Relaxed structures from a DFT study of these cases, among others:
- the reaction Fe* + F* + Hacac(g) → Fe(acac)* + HF(g) at a top Fe atom (originally bonded to 5 F) on FeF3(01-12) at its fivefold site
- the reaction Fe(acac)* + 2 F* → Fe vacancy + FeF2(acac)(g) at a top Fe atom (originally bonded to 5 F) on FeF3(01-12) at its fivefold site
- the reaction Fe* + 3 F* → Fe vacancy + FeF3(g) at a top Fe atom (originally bonded to 5 F) on FeF3(01-12) at its fivefold site
- the reaction Fe* + 3 F* + Hacac(g) → Fe vacancy + FeF2(acac)(g) + HF(g) at a top Fe atom (originally bonded to 5 F) on FeF3(01-12) at its fivefold site
- the vacancy left by removing a top Fe atom (originally bonded to 5 F) and 3 F on FeF3(01-12) at its fivefold site
- the etch reaction FeF3(s) + Hacac(g) → FeF2(acac)(g) + HF(g) of bulk FeF3 (R-3c)
- the reaction Fe* + F* + Sn(acac)2(g) → Fe(acac)* + SnF(acac)(g) at a top Fe atom (originally bonded to 5 F) on FeF3(01-12) at its fivefold site
- the reaction Fe* + 3 F* + Sn(acac)2(g) → Fe vacancy + FeF2(acac)(g) + SnF(acac)(g) at a top Fe atom (originally bonded to 5 F) on FeF3(01-12) at its fivefold site

They can include metastable forms and reference structures, such as a clean host or a free molecule. Learned potentials proposed many of the starting structures, and made any amorphous part.

A slab (C5F89Fe30H7O2), relaxed in r2SCAN+rVV10 with the first 35 atoms held:
133
Lattice="11.2976 0 0 0.6226 11.7388 0 0 0 30" pbc="T T F"
F 10.87 0.518 6
F 6.476 2.865 6
F 2.081 5.213 6
F 8.985 7.561 6
F 4.59 9.909 6
F 7.945 0.934 7.412
F 1.896 1.211 7.366
F 3.55 3.282 7.412
F 8.799 3.559 7.366
F 10.453 5.63 7.413
F 4.404 5.906 7.366
F 6.058 7.978 7.412
F 11.307 8.254 7.366
F 1.664 10.325 7.412
F 6.913 10.602 7.366
Fe 0.173 0.32 7.643
Fe 7.076 2.668 7.643
Fe 2.681 5.016 7.643
Fe 9.584 7.363 7.643
Fe 5.19 9.711 7.643
Fe 3.586 1.542 8.136
Fe 10.489 3.89 8.136
Fe 6.094 6.238 8.136
Fe 1.7 8.586 8.136
Fe 8.603 10.933 8.136
F 5.468 1.692 8.249
F 1.074 4.04 8.248
F 7.977 6.388 8.249
F 3.582 8.736 8.249
F 10.486 11.083 8.249
F 10.709 2.02 8.266
F 6.314 4.368 8.265
F 1.92 6.716 8.266
F 8.823 9.063 8.266
F 4.428 11.411 8.266
F 0.772 0.179 9.601
F 7.68 2.512 9.591
F 3.266 4.874 9.602
F 10.178 7.214 9.6
F 5.728 9.593 9.647
F 3.067 1.948 9.861
F 9.969 4.31 9.859
F 5.581 6.644 9.86
F 1.19 9.01 9.86
F 8.09 11.372 9.851
F 9.726 0.385 11.042
F 5.325 2.706 11.045
F 7.102 4.824 11.046
F 4.592 0.14 11.139
F 0.192 2.498 11.071
F 0.925 5.074 11.076
F 2.699 7.188 11.086
F 7.84 7.401 11.078
F 9.632 9.535 11.051
F 3.437 9.772 11.144
Fe 7.209 2.928 11.349
Fe 0.31 0.597 11.365
Fe 2.815 5.29 11.37
Fe 9.721 7.637 11.365
Fe 5.334 9.974 11.472
Fe 3.761 1.774 11.712
Fe 10.661 4.126 11.708
Fe 6.278 6.448 11.71
Fe 1.871 8.826 11.713
Fe 8.794 11.164 11.686
F 2.112 0.828 12.033
F 7.309 1.115 12.014
F 9.017 3.169 12.015
F 2.888 3.469 12.002
F 4.631 5.488 12.008
F 9.803 5.816 12.019
F 11.527 7.858 12.015
F 5.411 8.115 12.019
F 7.2 10.161 11.974
F 0.997 10.518 12.014
F 11.053 1.089 13.218
F 6.628 3.418 13.19
F 2.271 5.747 13.236
F 9.186 8.121 13.226
F 4.911 10.383 13.315
F 9.472 11.039 13.441
F 4.337 1.72 13.492
F 11.258 3.979 13.486
F 6.891 6.237 13.476
F 2.399 8.648 13.499
F 7.15 11.235 14.577
F 6.427 8.537 14.703
F 8.259 1.629 14.803
F 8.959 4.132 14.777
F 10.723 6.281 14.844
F 4.58 6.419 14.8
F 1.902 10.979 14.834
Fe 0.372 0.888 14.94
F 2.035 1.778 14.91
Fe 7.292 3.255 14.893
F 3.814 3.936 14.948
Fe 2.894 5.588 14.962
Fe 9.791 7.93 14.955
F 11.472 8.777 14.952
Fe 5.587 10.213 15.142
Fe 8.906 11.453 15.321
Fe 3.913 2.029 15.444
Fe 10.795 4.402 15.42
Fe 6.424 6.741 15.405
Fe 2.059 9.101 15.44
F 4.066 0.131 15.606
F 3.95 9.269 15.582
F 5.869 2.278 15.674
F 10.975 2.471 15.721
F 1.412 4.651 15.694
F 6.638 4.804 15.742
F 8.354 6.976 15.713
F 9.099 9.539 15.683
F 10.82 11.701 15.691
F 2.238 7.158 15.765
O 6.243 10.149 16.929
O 7.715 0.135 17.033
F 10.258 4.724 17.08
F 5.901 7.103 17.061
F 1.677 9.539 17.123
F 3.553 2.324 17.162
H 8.309 2.426 17.781
C 7.009 0.727 17.921
H 3.749 10.407 18.033
C 5.835 10.757 17.976
C 7.519 2.041 18.427
C 5.846 0.176 18.452
H 6.703 2.761 18.505
H 4.721 9.123 18.711
C 4.63 10.209 18.653
H 5.374 0.706 19.268
H 7.945 1.912 19.425
H 4.474 10.642 19.638

A slab (C5F89Fe30H7O2), relaxed in r2SCAN+rVV10 with the first 35 atoms held:
133
Lattice="11.2976 0 0 0.6226 11.7388 0 0 0 30" pbc="T T F"
F 10.87 0.518 6
F 6.476 2.865 6
F 2.081 5.213 6
F 8.985 7.561 6
F 4.59 9.909 6
F 7.945 0.934 7.412
F 1.896 1.211 7.366
F 3.55 3.282 7.412
F 8.799 3.559 7.366
F 10.453 5.63 7.413
F 4.404 5.906 7.366
F 6.058 7.978 7.412
F 11.307 8.254 7.366
F 1.664 10.325 7.412
F 6.913 10.602 7.366
Fe 0.173 0.32 7.643
Fe 7.076 2.668 7.643
Fe 2.681 5.016 7.643
Fe 9.584 7.363 7.643
Fe 5.19 9.711 7.643
Fe 3.586 1.542 8.136
Fe 10.489 3.89 8.136
Fe 6.094 6.238 8.136
Fe 1.7 8.586 8.136
Fe 8.603 10.933 8.136
F 5.468 1.692 8.249
F 1.074 4.04 8.248
F 7.977 6.388 8.249
F 3.582 8.736 8.249
F 10.486 11.083 8.249
F 10.709 2.02 8.266
F 6.314 4.368 8.265
F 1.92 6.716 8.266
F 8.823 9.063 8.266
F 4.428 11.411 8.266
F 0.771 0.177 9.599
F 7.668 2.52 9.598
F 3.275 4.866 9.595
F 10.179 7.217 9.598
F 5.727 9.596 9.655
F 3.077 1.949 9.865
F 9.968 4.309 9.858
F 5.575 6.654 9.856
F 1.185 9.02 9.856
F 8.092 11.36 9.856
F 4.597 0.143 11.11
F 9.726 0.379 11.05
F 0.197 2.493 11.07
F 5.326 2.711 11.087
F 7.096 4.831 11.05
F 0.933 5.06 11.056
F 2.7 7.187 11.054
F 7.837 7.409 11.064
F 9.627 9.535 11.061
F 3.439 9.779 11.142
Fe 0.309 0.59 11.363
Fe 7.216 2.936 11.365
Fe 2.82 5.286 11.36
Fe 9.72 7.638 11.363
Fe 5.33 9.987 11.477
Fe 3.764 1.763 11.716
Fe 10.67 4.125 11.705
Fe 6.275 6.464 11.701
Fe 1.874 8.819 11.697
Fe 8.791 11.165 11.702
F 2.116 0.816 12.022
F 7.308 1.119 12.012
F 9.029 3.168 12.017
F 2.902 3.459 12.005
F 4.629 5.502 12.006
F 9.808 5.815 12.012
F 11.533 7.853 12.006
F 5.403 8.134 12.025
F 7.184 10.175 12.003
F 1.003 10.511 12.016
F 11.058 1.081 13.214
F 6.674 3.422 13.213
F 2.252 5.777 13.199
F 9.18 8.112 13.217
F 4.886 10.467 13.334
F 4.357 1.565 13.502
F 11.264 3.992 13.482
F 6.902 6.261 13.458
F 2.449 8.647 13.472
F 9.43 11.041 13.462
F 3.854 3.93 14.643
F 6.367 8.57 14.655
F 7.108 11.308 14.674
F 8.294 1.637 14.813
F 2.073 1.79 14.802
F 8.993 4.135 14.844
F 4.591 6.431 14.791
F 11.485 8.797 14.846
F 1.947 10.971 14.85
Fe 0.404 0.885 14.927
Fe 7.322 3.258 14.929
Fe 2.929 5.556 14.901
F 10.744 6.297 14.862
Fe 9.805 7.948 14.942
Fe 5.55 10.276 15.147
Fe 3.938 2.087 15.38
Fe 10.842 4.411 15.43
Fe 6.431 6.778 15.375
Fe 2.058 9.057 15.396
Fe 8.911 11.485 15.384
F 5.872 2.255 15.616
F 3.954 9.284 15.605
F 11.048 2.475 15.724
F 1.48 4.607 15.653
F 6.633 4.827 15.707
F 8.354 7.008 15.689
F 2.243 7.128 15.699
F 9.126 9.553 15.678
F 10.858 11.698 15.666
O 3.927 0.143 16.079
O 6.381 10.003 16.867
F 3.615 2.799 16.985
F 5.922 7.128 17.042
F 7.862 0.16 17.056
H 1.89 1.445 17.123
F 10.396 4.768 17.103
F 1.601 9.414 17.082
C 4.042 11.655 17.288
H 1.957 11.496 17.446
C 2.099 0.518 17.647
C 5.866 10.144 18.013
C 4.661 10.849 18.216
H 2.056 0.73 18.714
H 6.637 8.442 18.964
C 6.599 9.519 19.144
H 7.627 9.887 19.127
H 4.203 10.788 19.192
H 6.14 9.727 20.106

A slab (C5F89Fe30H7O2), relaxed in r2SCAN+rVV10 with the first 35 atoms held:
133
Lattice="11.2976 0 0 0.6226 11.7388 0 0 0 30" pbc="T T F"
F 10.87 0.518 6
F 6.476 2.865 6
F 2.081 5.213 6
F 8.985 7.561 6
F 4.59 9.909 6
F 7.945 0.934 7.412
F 1.896 1.211 7.366
F 3.55 3.282 7.412
F 8.799 3.559 7.366
F 10.453 5.63 7.413
F 4.404 5.906 7.366
F 6.058 7.978 7.412
F 11.307 8.254 7.366
F 1.664 10.325 7.412
F 6.913 10.602 7.366
Fe 0.173 0.32 7.643
Fe 7.076 2.668 7.643
Fe 2.681 5.016 7.643
Fe 9.584 7.363 7.643
Fe 5.19 9.711 7.643
Fe 3.586 1.542 8.136
Fe 10.489 3.89 8.136
Fe 6.094 6.238 8.136
Fe 1.7 8.586 8.136
Fe 8.603 10.933 8.136
F 5.468 1.692 8.249
F 1.074 4.04 8.248
F 7.977 6.388 8.249
F 3.582 8.736 8.249
F 10.486 11.083 8.249
F 10.709 2.02 8.266
F 6.314 4.368 8.265
F 1.92 6.716 8.266
F 8.823 9.063 8.266
F 4.428 11.411 8.266
F 0.76 0.183 9.608
F 7.676 2.511 9.598
F 3.267 4.872 9.598
F 10.178 7.217 9.604
F 5.744 9.588 9.632
F 3.065 1.955 9.859
F 9.969 4.313 9.859
F 5.564 6.652 9.85
F 1.18 9.015 9.857
F 8.121 11.354 9.867
F 7.092 4.818 11.038
F 4.592 0.142 11.114
F 9.725 0.375 11.091
F 0.191 2.502 11.081
F 5.331 2.706 11.054
F 0.919 5.078 11.068
F 2.695 7.19 11.068
F 7.839 7.404 11.069
F 9.64 9.535 11.06
F 3.439 9.773 11.115
Fe 0.312 0.6 11.377
Fe 7.213 2.921 11.363
Fe 2.811 5.291 11.363
Fe 9.721 7.642 11.369
Fe 5.334 9.978 11.443
Fe 3.762 1.776 11.706
Fe 10.66 4.133 11.71
Fe 6.27 6.45 11.682
Fe 1.872 8.828 11.698
Fe 8.802 11.147 11.736
F 2.117 0.824 12.027
F 7.321 1.103 12.029
F 9.022 3.172 12.017
F 2.885 3.471 11.995
F 4.624 5.494 12.001
F 9.799 5.825 12.026
F 11.53 7.862 12.021
F 5.403 8.123 11.999
F 7.19 10.159 11.979
F 1.008 10.518 12.02
F 11.049 1.091 13.23
F 6.664 3.406 13.209
F 2.261 5.764 13.22
F 9.177 8.164 13.23
F 4.895 10.409 13.286
F 6.887 6.229 13.437
F 4.35 1.715 13.475
F 11.247 4.002 13.493
F 2.44 8.663 13.478
F 9.45 10.935 13.511
F 6.403 8.545 14.63
F 7.169 11.26 14.585
F 8.265 1.607 14.793
F 2.034 1.797 14.842
F 10.757 6.32 14.827
F 4.57 6.445 14.793
F 1.933 11.007 14.825
Fe 7.295 3.225 14.931
F 3.817 3.952 14.884
F 8.966 4.117 14.851
Fe 2.892 5.597 14.942
Fe 9.817 7.968 14.943
F 11.485 8.856 14.901
Fe 0.375 0.91 14.952
Fe 5.579 10.253 15.082
Fe 6.431 6.741 15.337
Fe 3.903 2.047 15.426
Fe 10.804 4.431 15.428
Fe 2.095 9.13 15.397
Fe 8.895 11.456 15.414
F 4.071 0.148 15.592
F 8.36 6.927 15.604
F 3.992 9.276 15.578
F 5.844 2.283 15.672
F 10.995 2.5 15.74
F 1.427 4.66 15.685
F 6.61 4.812 15.7
F 2.225 7.183 15.729
F 10.841 11.679 15.68
O 9.065 9.433 16.079
O 6.409 10.132 16.791
F 5.974 7.17 17.01
F 7.874 0.241 17.062
F 3.448 2.392 17.103
F 10.344 4.886 17.083
F 1.747 9.554 17.098
H 10.395 7.38 17.3
C 9.052 9.053 17.367
H 11.172 8.947 17.616
C 10.282 8.346 17.818
C 6.681 9.635 17.907
C 7.997 9.204 18.223
H 4.626 9.568 18.448
H 10.234 8.101 18.876
C 5.602 9.516 18.926
H 8.147 8.829 19.225
H 5.704 8.59 19.49
H 5.699 10.354 19.624

A slab (C5F89Fe30H7O2), relaxed in r2SCAN+rVV10 with the first 35 atoms held:
133
Lattice="11.2976 0 0 0.6226 11.7388 0 0 0 30" pbc="T T F"
F 10.87 0.518 6
F 6.476 2.865 6
F 2.081 5.213 6
F 8.985 7.561 6
F 4.59 9.909 6
F 7.945 0.934 7.412
F 1.896 1.211 7.366
F 3.55 3.282 7.412
F 8.799 3.559 7.366
F 10.453 5.63 7.413
F 4.404 5.906 7.366
F 6.058 7.978 7.412
F 11.307 8.254 7.366
F 1.664 10.325 7.412
F 6.913 10.602 7.366
Fe 0.173 0.32 7.643
Fe 7.076 2.668 7.643
Fe 2.681 5.016 7.643
Fe 9.584 7.363 7.643
Fe 5.19 9.711 7.643
Fe 3.586 1.542 8.136
Fe 10.489 3.89 8.136
Fe 6.094 6.238 8.136
Fe 1.7 8.586 8.136
Fe 8.603 10.933 8.136
F 5.468 1.692 8.249
F 1.074 4.04 8.248
F 7.977 6.388 8.249
F 3.582 8.736 8.249
F 10.486 11.083 8.249
F 10.709 2.02 8.266
F 6.314 4.368 8.265
F 1.92 6.716 8.266
F 8.823 9.063 8.266
F 4.428 11.411 8.266
F 0.772 0.177 9.599
F 7.675 2.515 9.597
F 3.267 4.876 9.602
F 10.184 7.211 9.595
F 5.725 9.595 9.649
F 3.069 1.954 9.86
F 9.969 4.313 9.857
F 5.574 6.645 9.857
F 1.192 9.011 9.861
F 8.087 11.369 9.852
F 9.723 0.379 11.039
F 9.629 9.533 11.043
F 4.59 0.143 11.137
F 0.193 2.498 11.064
F 5.327 2.711 11.054
F 7.098 4.823 11.058
F 0.923 5.075 11.074
F 2.699 7.194 11.081
F 7.837 7.398 11.062
F 3.435 9.777 11.145
Fe 0.307 0.597 11.361
Fe 7.209 2.926 11.36
Fe 2.812 5.295 11.368
Fe 9.72 7.635 11.356
Fe 5.33 9.981 11.475
Fe 3.757 1.779 11.71
Fe 10.662 4.124 11.707
Fe 6.273 6.454 11.701
Fe 1.871 8.828 11.717
Fe 8.793 11.159 11.686
F 2.108 0.827 12.024
F 7.317 1.111 12.022
F 9.022 3.164 12.013
F 2.885 3.475 12.001
F 4.628 5.496 12.013
F 9.802 5.815 12.015
F 11.524 7.861 12.015
F 5.409 8.122 12.018
F 7.194 10.165 11.981
F 0.995 10.52 12.016
F 11.035 1.088 13.208
F 6.658 3.401 13.215
F 2.264 5.77 13.227
F 9.172 8.12 13.208
F 4.901 10.389 13.324
F 9.465 11.021 13.445
F 4.357 1.72 13.477
F 11.253 3.968 13.484
F 6.888 6.256 13.468
F 2.414 8.66 13.502
F 7.143 11.246 14.607
F 6.398 8.568 14.712
F 2.03 1.807 14.8
F 8.961 4.101 14.816
F 10.737 6.269 14.812
F 4.576 6.453 14.828
F 1.926 10.991 14.839
Fe 0.385 0.898 14.921
F 8.236 1.61 14.921
Fe 7.277 3.249 14.939
F 3.825 3.964 14.872
Fe 2.892 5.603 14.95
Fe 9.809 7.914 14.922
F 11.478 8.78 14.906
Fe 5.551 10.26 15.158
Fe 8.912 11.432 15.329
Fe 3.888 2.065 15.417
Fe 10.806 4.395 15.423
Fe 6.432 6.764 15.38
Fe 2.051 9.113 15.444
F 4.029 0.17 15.604
F 3.938 9.287 15.625
F 5.825 2.304 15.694
F 11.002 2.468 15.739
F 1.428 4.649 15.677
F 6.627 4.828 15.724
F 8.365 6.971 15.678
F 9.118 9.508 15.684
F 10.846 11.688 15.665
F 2.228 7.169 15.763
O 6.256 10.202 16.914
F 3.41 2.413 17.089
F 10.314 4.782 17.08
F 5.98 7.132 17.064
F 1.593 9.532 17.116
O 8.464 11.675 17.112
C 6.322 10.075 18.168
C 8.544 11.156 18.288
H 4.234 9.929 18.482
H 10.627 10.887 18.483
H 5.12 8.426 18.66
C 5.152 9.496 18.883
C 7.496 10.447 18.86
H 9.436 0.725 19.006
C 9.821 11.399 19.02
H 7.578 10.173 19.902
H 5.21 9.649 19.958
H 9.785 11.034 20.043

A molecule (C5F2FeH7O2, net moment 5 μB), relaxed in r2SCAN+rVV10:
17
C5F2FeH7O2
Fe 0.484 2.345 -0.55
F 0.952 3.478 0.731
F 0.377 2.951 -2.213
O 1.554 0.751 -0.471
C 1.161 -0.426 -0.156
C 2.226 -1.474 -0.163
C -0.156 -0.756 0.178
C -1.219 0.151 0.209
C -2.593 -0.306 0.579
O -1.115 1.397 -0.063
H 1.844 -2.457 0.095
H 3.009 -1.187 0.543
H 2.688 -1.504 -1.151
H -0.367 -1.786 0.426
H -2.635 -1.371 0.789
H -3.28 -0.062 -0.234
H -2.929 0.255 1.453
